DFT results

formula & symmetry & system & theory & remark & result \\
\hline
sinoite (Si$_{2}$ON$_{2}$) & - & La on the Si site & DFT-HSE06 & this charge state isn't settled & distance from the La atom to its nearest neighbour, O (charge -1) 2.16 Å; displacement of the La atom from the lattice site (charge -1) 0.89 Å; distance from the La atom to its nearest neighbour, O (charge -3) 2.19 Å; displacement of the La atom from the lattice site (charge -3) 0.84 Å \\
cyclo[CH(O)CHCHCHCH](ads) on Ru(10$\bar{1}$1) & - & - & optB88-vdW//rev-vdW-DF2 & the same calculation in rev-vdW-DF2 missed its lab check & formation energy (against H2O(g), CH4(g) and H2(g)) 3.87 eV \\
one Mg atom on free-standing monolayer 1H-TaS2 with one Ta vacancy & - & where it lands & rev-vdW-DF2 & - & Bader charge of Mg 1.64 e; Hirshfeld moment of Mg 0.00 μB; net spin moment 0 μB; shortest Mg-S distance 2.59 Å; shortest Mg-Ta distance 3.30 Å \\
pristine (100) surface of TiN & - & MoF6 adsorbed on a full inhibitor layer of ethanol (bound by EtOH → C2H5O* + ½ H2; 6.7 per nm²), 1.78 nm² supercell & transition-state theory on rev-vdW-DF2//r2SCAN+rVV10 & not checked against measurements; each molecule is taken to wait as the bound ion; it binds more strongly between the inhibitors; its electronic state is in doubt; the adsorbed precursor is ionized, so this holds only at about one per cell; with estimated vibrations & Arrhenius activation energy of molecular desorption (400 °C) 1.12 eV; log10 of the rate constant of molecular desorption in s⁻¹ (250 °C) 4.5; log10 of the rate constant of molecular desorption in s⁻¹ (400 °C) 6.9; log10 of the rate constant of molecular desorption in s⁻¹ (550 °C) 8.4 \\
freestanding (100)-oriented film of rocksalt MgO (Fm-3m, 8 cation layers thick) & - & 2×2 slab, coverage of 1 NH$_{3}$ per 35 Å² on each face & r2SCAN+rVV10 & not checked against measurements; sensitive to the arrangement of H; the k-mesh can miss a band edge & electron affinity (from the bulk band edge, mean of both faces) -1.79 eV \\
gas-phase EI fragmentation TeO$_{2}$ + e⁻ → [TeO]⁺ + O + 2e⁻ & - & - & r2SCAN-D4//ωB97X-D3(BJ) & not checked against measurements & thermochemical threshold energy at 0 K 13.22 eV \\
amorphous Si$_{3}$N$_{4}$ with surface densities of 4.3 NH$_{2}$ and 4.3 NH per nm² & - & pyridine adsorbed, 1.16 nm² supercell & rev-vdW-DF2//r2SCAN+rVV10 & not checked against measurements; one patch of a glass that a learned potential made; the slab has a lower form & molecular adsorption energy (negative if bound) -0.63 eV \\
Re(0001) with a terrace O coverage of 8.6 nm⁻² & - & etch step *ReO + *O → ReO2(g) (the Re is an adatom, and takes O from the terrace), 1.05 nm² surface cell & r2SCAN+rVV10 & not checked against measurements; a structure isn't fully relaxed; the open-shell product is less sure & desorption energy of the gaseous product 4.86 eV \\
CsCl-type LuRh & - & r2SCAN-optimized geometry & LAK + Boltzmann transport with a constant mean free path & the same calculation in r2SCAN missed its lab check; the mean Hall coefficient's sign depends on the scattering that is assumed & apparent carrier density from the size of the mean Hall coefficient at 295 K 11.0 ×10²² cm⁻³; Hall mobility at 295 K per nm of mean free path 0.351 cm²/(V s) \\
α-quartz SiO$_{2}$(0001) with a geminal silanol density of 9.7 nm⁻² & - & etch step (*O)SiF3 + MeOH(g) → *OH + SiF3(OCH3)(g) (MeOH breaking the last Si-O back bond; once the site has reacted with 1 HF), 1.44 nm² surface cell & r2SCAN+rVV10 & - & highest occupied level of the slab (after the step, with any gaseous product gone, relative to vacuum) -7.61 eV; lowest unoccupied level of the slab (after the step, with any gaseous product gone, relative to vacuum) -1.39 eV; change in the cell's outward dipole (after the step, with any gaseous product gone, from the surface before the step) 0.47 e Å \\
a-InGaZnO$_{4}$ (cooling rate 3 K/ps) & - & O atom (bonded to 2 In, 1 Ga and 1 Zn; 2.66 Å from the defect) at interstitial H (charge +1; as a hydroxyl; nearest metals Zn at 2.4 Å, Zn at 2.4 Å, In at 2.6 Å, Zn at 2.7 Å and In at 2.9 Å) & LAK on r2SCAN geometries & such values missed their lab check; a learned potential made the glass & quadrupole coupling C_Q of ¹⁷O -2.54 MHz \\
gaseous FeS2 & - & name: iron disulfide & binary-encounter-Bethe (BEB) theory on Hartree-Fock orbitals with an ωB97M-V threshold & not checked against measurements; its ionization threshold is unsure; Hartree-Fock's electronic state may differ from DFT's; a ground state's spin is unsure; spin-contaminated & total electron-impact ionization cross section at 70 eV 10.3 Å²; total electron-impact ionization cross section at 100 eV 9.70 Å²; total electron-impact ionization cross section at 200 eV 7.55 Å²; total electron-impact ionization cross section at 500 eV 4.46 Å²; total electron-impact ionization cross section at 1000 eV 2.73 Å² \\
B19 MoRh & Pmma & r2SCAN structure, axes b < a < c & r2SCAN with spin–orbit coupling & the lattice has imaginary phonons at 295 K in one or more functionals & ballistic conductance per area (across the (111) plane) 1.24 ×10¹⁵ S/m² \\
the aqueous cleavage of the Si-Si bond of Si(SiH3)(OH)2-SiH3 (a cluster model of silicon) by F⁻ with NH4⁺ & - & 3 further explicit waters, etchant at 1 mol/L, its parts already together, an alternative to the lowest path found, associative path & LC-ωPBE-D3(BJ)/SMD//B3LYP-D4 & this method missed its lab check & Gibbs energy barrier at 25 °C (largest rise from the reactants or any minimum reached first) 67.2 kJ/mol \\
free pair of neutral tellurium and barium atoms & - & lowest-energy state found, classical scattering from the repulsive branch, as a function of c.m. collision energy & scalar-relativistic MP2 & not checked against measurements & momentum-transfer cross section (at 100 eV) 6.57 Å²; momentum-transfer cross section (at 300 eV) 4.02 Å² \\
loss of one H atom from adsorbed CH$_{3}$NCH$_{2}$ to the surface, forming CH$_{2}$NCH$_{2}$* and H*, on Si-terminated WSi$_{2}$(112) in the tetragonal phase & - & - & rev-vdW-DF2 & not checked against measurements; the surface itself rearranges & reaction energy (each species adsorbed separately) -0.54 eV \\
Al-substituted rutile TiO$_{2}$ (8-f.u. supercell, 2 Al_Ti, 1 oxygen vacancy) & - & lowest-energy configuration found, (100) film coherently strained to RuO$_{2}$, space group P1 & r2SCAN+rVV10 & not checked against measurements; functionals give different space groups & share of O in the valence band edge 0.98; share of Ti in the conduction band edge 0.91; share of O in the conduction band edge 0.09 \\
breaking of the Si–N linkage by the HF$_{2}$⁻ ion in water for hydrogen-rich nitride or polysilazane modeled as the SiH(NH$_{2}$)$_{2}$-NHSiH$_{3}$ cluster & - & 3 extra explicit H2O, [etchant] = 1 M, associative pathway & ωB97M-V/SMD//B3LYP-D4 & this method missed its lab check & Gibbs energy of the reactant complex relative to the separated reactants (25 °C) 23.9 kJ/mol; Gibbs energy of the first transition state relative to the separated reactants (Si-F forms, 25 °C) 35.1 kJ/mol; Gibbs energy of the first intermediate relative to the separated reactants (adduct, 25 °C) -38.3 kJ/mol; Gibbs energy of the second transition state relative to the separated reactants (Si-F forms, 25 °C) 27.3 kJ/mol; Gibbs energy of the second intermediate relative to the separated reactants (adduct, 25 °C) 0.7 kJ/mol; Gibbs energy of the third transition state relative to the separated reactants (H transfer, 25 °C) 21.2 kJ/mol \\
gaseous Ru(C2H4)(CO)4⁻ & - & doublet, anion of: tetracarbonyl(ethylene)ruthenium & ωB97X-D3(BJ) & - & shortest Ru-C distance (center to ligand) 1.908 Å; longest Ru-C distance (center to ligand) 2.188 Å; smallest C-Ru-C angle 87 degrees; largest C-Ru-C angle 176 degrees; smallest C-Ru-C2H4 angle 84 degrees; largest C-Ru-C2H4 angle 126 degrees \\
EtSH adsorbed on bare monoclinic ZrO2(-111) & - & associative (non-dissociative) adsorption at 0.75 nm⁻² & HSE06-D3//r2SCAN+rVV10 & not checked against measurements & adsorption energy (negative if bound) -1.20 eV \\
gas-phase dissociative electron attachment e⁻ + IrCp(C2H4)(CO) → Ir(C2H4)(CO)⁻ + Cp & - & - & ωB97M-V//ωB97X-D3(BJ) & not checked against measurements & thermochemical threshold energy at 0 K 2.68 eV \\
amorphous indium gallium zinc oxide with an atomic ratio of In:Ga:Zn = 4:2:3 & - & O atom (bonded to 3 In and 1 Ga; 3.85 Å from the defect) at an O vacancy holding two H (charge +2; as one H on metal and a hydroxyl; the missing O was bonded to 2 In and 2 Ga; nearest metals Ga at 1.8 Å, Ga at 2.2 Å, In at 2.4 Å, In at 2.5 Å and Zn at 3.5 Å) & DFT-r2SCAN & such values missed their lab check; a learned potential made the glass & quadrupole coupling C_Q of ¹⁷O 1.27 MHz; field-gradient asymmetry η 0.36 \\
CH$_{3}$NHC* → CH$_{3}$NC* + H* on Cu(111) & - & - & r2SCAN+rVV10//rev-vdW-DF2 & not checked against measurements & reaction energy (each species adsorbed separately) -0.10 eV \\
bare Si(100), with buckled dimers (p(2×2)) & - & Si atom (bonded to 2 H and 2 N, and to Si of the surface) of intact adsorbed SiH2(NMe2)2, coverage 0.85 per nm² & r2SCAN ΔSCF on r2SCAN+rVV10 geometries & its lab check passed, but had no case like this; partly dissociated, with a bond stretched by over 18% & core-level Si 2p3/2 binding energy (from the vacuum level of the adsorbate-free surface, calibrated to one measured line) 105.59 eV; core-level Si 2p3/2 binding-energy shift (relative to the substrate's own line) 1.34 eV; initial-state part of the Si 2p3/2 shift (relative to the substrate's own line) 0.81 eV; final-state (screening) part of the Si 2p3/2 shift (relative to the substrate's own line) 0.53 eV \\
vacuum-separated HfO$_{2}$ ($\bar{1}$11) slab containing 2 cation layers and constructed from the monoclinic structure (space group P21/c) & - & relaxed in-plane lattice parameters, as-cut surface areas, clean surfaces & HSE06 on r2SCAN+rVV10 geometries & this method missed its lab check; the k-mesh can miss a band edge & ionisation energy (from the bulk band edge, mean of both faces) 7.94 eV \\
amorphous In-Zn oxide (In:Zn = 1:5) & - & 12 non-hydroxyl O atoms (those within 4 Å of the defect) at interstitial H (charge +1; as a hydroxyl; nearest metals Zn at 2.4 Å, Zn at 2.5 Å, Zn at 2.5 Å, Zn at 2.6 Å and Zn at 2.7 Å) & DFT-r2SCAN & not checked against measurements; a learned potential made the glass; includes a lasting rearrangement of the glass; without the cell's charged background, about 0.2 eV higher per unit of positive charge & mean initial-state O 1s binding-energy shift (relative to the same atoms without the defect) 0.07 eV \\
the gas-phase dissociation W(C6H6)(CO)3 → W(C6H6)(CO)2 + CO & - & - & PBE0-D3(BJ)//ωB97X-D3(BJ) & not checked against measurements & bond dissociation energy at 0 K 2.78 eV \\
amorphous ternary oxide containing indium and zinc in a mole ratio of 5 to 1 & - & O atom (bonded to 2 In and 2 Zn at 1.98 to 2.34 Å), sample 1, generated by quenching, no defect introduced & DFT-r2SCAN & such values missed their lab check; a learned potential made the glass & quadrupole coupling C_Q of ¹⁷O 2.86 MHz; field-gradient asymmetry η 0.72 \\
CF$_{2}$O* → CFO* + F* on Co(0001) & - & - & optB88-vdW//rev-vdW-DF2 & the same calculation in rev-vdW-DF2 missed its lab check & activation barrier from the adsorbed reactant 0.05 eV; energy of the transition state relative to the gas-phase reactant -0.51 eV \\
thermal ALD of TaSi$_{2}$ on Si-terminated TaSi$_{2}$(10$\bar{1}$2) using TaF$_{5}$ and then SiH$_{2}$Cl$_{2}$ & - & doses: 10 Pa for 2 s then 100 Pa for 10 s, with 5 s purges & a mean-field microkinetic model on optB88-vdW//rev-vdW-DF2 (worse than guessing on published processes) & this model missed its lab check; some by-products' volatility is assumed; saturation is unsure, as dense layers rebuild the surface; self-limited growth & net Si growth per cycle (200 °C) 12 atoms/nm²; net Ta growth per cycle (200 °C) 6.0 atoms/nm² \\
silicon oxycarbide (amorphous, 9 at% C, 0 at% H, model formula Si$_{42}$C$_{10}$O$_{64}$) & - & reaction Si-C + NH3 → Si-NH2 + H-C of one molecule with one Si-C bond, at one 1.96 Å bond picked for a low product, with the attacked Si bonded to 3 O and 1 C, and the leaving C to 4 Si at angles of 105°, 106° and 127° to the bond & transition-state theory on r2SCAN+rVV10 & not checked against measurements; the glass is a bond-switching model; other bonds change too; the highest of 3 saddles; includes the molecule's move from another atom, where it may react more easily; a higher saddle may lie on the way; no tunnelling or back reaction & log10 of the prefactor in s⁻¹ (including the zero-point term, 25 °C) 14.1; log10 of the rate constant in s⁻¹ (once the molecule is beside the bond, 400 °C) -3.3; log10 of the prefactor in s⁻¹ (including the zero-point term, 400 °C) 13.1; log10 of the rate constant in s⁻¹ (once the molecule is beside the bond, 900 °C) 3.4; log10 of the prefactor in s⁻¹ (including the zero-point term, 900 °C) 12.8 \\
magnesium-doped o-HfO$_{2}$ (Pbcn), dopant content 6.25% of cation sites, compensating oxygen-vacancy content 3.12% of oxygen sites & - & 0 GPa, Hf$_{30}$Mg$_{2}$O$_{62}$ quasirandom supercell, single configuration & r2SCAN+rVV10 & - & volume per cation site 35.74 Å³ \\